1. m-hafnium dioxide, (Zr_Hf + H_i) complex, overall spin moment 0 μB when the defect charge is +1, 1 μB when it is 0: r2SCAN (remark: one charge is never the lowest (negative U); the host also self-traps holes; such energies were too low in their lab check) vertical photoluminescence energy for hole capture at charge 0 3.46 eV
2. gas-phase reaction BiCl2I → BiCl2 + I: a collision-limit estimate on ωB97M-V//PBE0-D3(BJ) (remark: not checked against measurements) log10 of an upper bound on the high-pressure rate constant in s⁻¹ at 200 °C -3.1, log10 of an upper bound on the high-pressure rate constant in s⁻¹ at 300 °C 0.3, log10 of an upper bound on the high-pressure rate constant in s⁻¹ at 400 °C 2.7
3. incoming O atom adsorbed on Rh(111) with 11.9 O per nm² already on the surface, slab area 1.01 × 10⁻¹⁴ cm² per cell: rev-vdW-DF2 Bader charge on the adsorbate (net) -0.66 e, work-function difference between the surface with and without the adsorbate -0.02 eV, top harmonic vibrational frequency of the adsorbed species 536 cm⁻¹
4. the gas-phase reaction WCl3 → WCl2 + Cl: CCSD(T)//PBE0-D3(BJ) (remark: a ground state's spin is unsure) bond dissociation enthalpy at 298 K 420.5 kJ mol⁻¹
5. pristine am-InGaZnO4 surface, surface Zn atom (bonded to 3 O, and to N of the adsorbate; 1.6 Å below the adsorbate-free surface's top heavy atom) beside intact adsorbed NH3, surface coverage 0.86 nm⁻²: PBEsol ΔSCF on r²SCAN+rVV10 geometries (remark: its lab check passed, but had no case like this; one small patch, and a learned potential made the glass; its calibration, in a metal, may not carry over) Zn 2p3/2 BE (vs. E_vac of the adsorbate-free surface, one-point calibration to experiment) 1027.40 eV
6. clean Ru(0001) surface, NH3 adsorbed on a full inhibitor layer of bis(dimethylamino)dimethylsilane (bound by SiMe2(NMe2)2 → SiC6H17N2* + ½ H2; 1.9 per nm²), 1.57 nm² of surface per supercell: r²SCAN+rVV10 (remark: this method missed its lab check on layers' densities and losses; the reference surface relaxed to a lower form) energy of molecular adsorption, with negative values meaning bound -0.56 eV
7. single gas-phase pair of neutral Sr and Xe atoms, state: lowest found, energy reference: free atoms: scalar-relativistic ωB97M-V (remark: not checked against measurements) two-body interaction energy at 2.4 Å separation 3.431 eV, two-body interaction energy at 2.6 Å separation 1.929 eV, two-body interaction energy at 2.8 Å separation 1.122 eV, two-body interaction energy at 3 Å separation 0.680 eV, two-body interaction energy at 3.25 Å separation 0.379 eV, two-body interaction energy at 3.5 Å separation 0.213 eV
8. the reaction Ni(acac)2(g) + 2/3 Si3H8(g) → NiSi2(s) + 2 CH3C(O)CHCCH2(g) + 5/3 H2(g) + 2 H2O(g), acac: acetylacetonate: rev-vdW-DF2 (remark: this method missed its lab check, putting depositions too far uphill) ΔE_elec of reaction 1.86 eV, thermodynamic driving force as ΔG of reaction at 200 °C, each gas at 1 bar -1.20 eV, thermodynamic driving force as ΔG of reaction at 300 °C, each gas at 1 bar -1.80 eV, thermodynamic driving force as ΔG of reaction at 400 °C, each gas at 1 bar -2.39 eV
9. reaction AlH3* + CuCl* → AlH3Cl* + Cu* on Cu(111): optB88-vdW//rev-vdW-DF2 (remark: this method puts whole depositions too far uphill) surface reaction energy ΔE, each adsorbate in its own cell -0.37 eV
10. wurtzite GaN (space group P63mc), As on N's site next to a vacancy of N, in its lowest form at each charge: r2SCAN (remark: not checked against measurements) P_min (q = 0), lowest principal value of the elastic dipole tensor P_ij (P > 0 for expansion) 12.9 eV, intermediate eigenvalue of the elastic dipole tensor in charge state 0 (positive for lattice expansion) 14.3 eV, elastic dipole tensor, max. principal value (q = 0, > 0 for expansion) 26.6 eV
11. amorphous Al2O3 with 7.2 OH per nm², Mo(C6H6)2 adsorbed on a full inhibitor layer of aniline (bound by aniline + OH* → C6H6N* + H2O; 4.5 per nm²), 1.11 nm² cell: optB88-vdW//r²SCAN+rVV10 (remark: not checked against measurements; a structure isn't fully relaxed; one patch of a glass that a learned potential made; the slab has a lower form) energy of molecular adsorption, with negative values meaning bound -0.72 eV
12. diamond cubic Si (space group Fd-3m), Pt on Si's site next to interstitial O, charge +1, Cs symmetry, local vibrational mode: the highest of 2, an asymmetric Si-O-Si stretch: r2SCAN wave number within the harmonic approximation 1122 cm⁻¹, harmonic vibrational frequency (64-site supercell, single k-point) 1124 cm⁻¹, harmonic vibrational frequency with ¹⁸O substituted for ¹⁶O at the defect O atom 1070 cm⁻¹